compound & space group & case & functional & K$_0$ [GPa] \\
\hline
ZnFe$_2$Y$_2$Si$_3$ & Amm2 & - & r2SCAN meta-GGA & 110 \\
GdTiGe & I4/mmm & - & GGA-PBE & 81 \\
Ni$_3$Pa$_3$Sb$_4$ & I$\bar{4}$3d & treated as non-magnetic & r2SCAN+rVV10 & 132 \\
HgCs$_2$SiF$_6$ & Fm$\bar{3}$m & - & r2SCAN meta-GGA & 22 \\
AlPd$_2$Sr$_2$ & Fdd2 & - & r2SCAN meta-GGA & 54 \\
CuHfSi$_2$ & P4/nmm & - & r2SCAN meta-GGA & 143 \\
Zn$_3$MgO$_4$ & Cm & - & r2SCAN meta-GGA & 143 \\
cubic AlLiK$_2$F$_6$ & Fm$\bar{3}$m & - & r2SCAN meta-GGA & 58 \\
SnAlSr & P6$_3$/mmc & - & r2SCAN meta-GGA & 42 \\
lanthanum oxyiodide (LaOI) & P4/nmm & - & r2SCAN+rVV10 & 32 \\
Hg$_2$Gd & P6/mmm & - & r2SCAN+rVV10 & 74 \\
LiNa$_2$Br$_3$ & Cmc2$_1$ & - & GGA-PBE & 17 \\
potassium tetrafluoroargentate(III) (KAgF$_4$) & I4/mcm & - & r2SCAN meta-GGA & 29 \\
BeFe$_3$Ti$_3$Ge$_2$ & P$\bar{6}$2m & - & r2SCAN meta-GGA & 134 \\
LiGe$_3$SbTe$_5$ & R3m & - & r2SCAN+rVV10 & 38 \\
Hg$_2$PrTlTe$_4$ & P$\bar{3}$m1 & - & r2SCAN+rVV10 & 37 \\
ZrSiSb & P4/nmm & - & GGA-PBE & 107 \\
palmierite-type Nb$_2$Ba$_3$O$_8$ & - & - & r2SCAN meta-GGA & 74 \\
Sc3Au4Zn2 & Amm2 & - & r2SCAN meta-GGA & 110 \\
CoThGe & P4/nmm & - & r2SCAN meta-GGA & 97 \\
cubic Na3PSe4 & I-43m & - & r2SCAN+rVV10 & 25 \\
MgTiNi2Si2 & P21/m & - & r2SCAN meta-GGA & 149 \\
Be$_2$RuNi & Fm$\bar{3}$m & - & r2SCAN meta-GGA & 216 \\
In$_2$Y & Imma & - & r2SCAN meta-GGA & 63 \\